According to HSE06, Ag3Ba4LiP4 (Imm2) has a highest zone-center phonon frequency of the computed cell of 364.0 cm⁻¹ and an enthalpy of mixing ΔH_mix from the P63/mmc end members BaAgP and BaLiP of 0.093 meV/atom.

At the r²SCAN+D3(BJ) level, Cl2Ge (Pnma) shows a highest zone-center phonon frequency of the computed cell of 453.2 cm⁻¹.

At the HSE06 level, Ge2HgMgP4 (I-4) shows a highest zone-center phonon frequency of the computed cell of 393.7 cm⁻¹.

At the r²SCAN level, In3AlAs2P2 (Cmm2) shows a highest zone-center phonon frequency of the computed cell of 385.0 cm⁻¹.

At the PET-MAD-S 1.6 (machine-learned potential) level, LaLi2Pd2 (Fmmm) shows a highest zone-center phonon frequency of the computed cell of 407.3 cm⁻¹.

At the GGA-PBEsol level, Au2MnGeS4 (I-4) shows a highest zone-center phonon frequency of the computed cell of 363.5 cm⁻¹ and a maximum spin magnetic moment on a single atom of 3.928 Bohr magnetons.

According to r²SCAN, La2O3 (C2/m) has a highest zone-center phonon frequency of the computed cell of 532.3 cm⁻¹.

According to HSE06, Al3Ga3InP4Sb3 (Cm) has a highest zone-center phonon frequency of the computed cell of 428.8 cm⁻¹ and an enthalpy of mixing ΔH_mix from the Cm end members InGa6P4Sb3 and InAl6P4Sb3 of 1.294 meV/atom.

According to r²SCAN, Al2NP5Si2Sr2 (P1) has a highest zone-center phonon frequency of the computed cell of 763.3 cm⁻¹.

According to PET-OMat-S (machine-learned potential), CoFeMnNi (I-4m2) has a highest zone-center phonon frequency of the computed cell of 286.9 cm⁻¹ and an enthalpy of mixing ΔH_mix from the I-4m2 end members Mn2CoNi and Fe2CoNi of 7.413 meV/atom.

At the PET-OMAD-S (machine-learned potential) level, AlGe2Hf2 (C2/m) shows a highest zone-center phonon frequency of the computed cell of 382.5 cm⁻¹.

According to r²SCAN, AuRbSSe (Pmc2_1) has a highest zone-center phonon frequency of the computed cell of 315.2 cm⁻¹ and an enthalpy of mixing ΔH_mix from the P4/mbm end members RbAuS2 and RbAuSe2 of 3.475 meV/atom.

At the HSE06 level, Cs5RbCl2Br4 (C2/m) shows a highest zone-center phonon frequency of the computed cell of 112.5 cm⁻¹ and an enthalpy of mixing ΔH_mix from the Immm end members Cs3ClBr2 and Rb3ClBr2 of 2.925 meV/atom.

According to HSE06, Al2Ga5InO12 (P1) has a highest zone-center phonon frequency of the computed cell of 763.5 cm⁻¹ and an enthalpy of mixing ΔH_mix from the R-3 end members In3AlO6 and Ga3AlO6 of 14.74 meV/atom.

According to PET-MAD-S 1.6+D3(BJ) (machine-learned potential), ZrTiSn2S2Se6 (Cm) has a highest zone-center phonon frequency of the computed cell of 314.7 cm⁻¹.

According to GGA-PBEsol, ordered Al0.25Ga0.75N (Pm-3m) has a highest zone-center phonon frequency of the computed cell of 603.0 cm⁻¹ and an enthalpy of mixing ΔH_mix from the Fm-3m end members AlN and GaN of 25.22 meV/atom.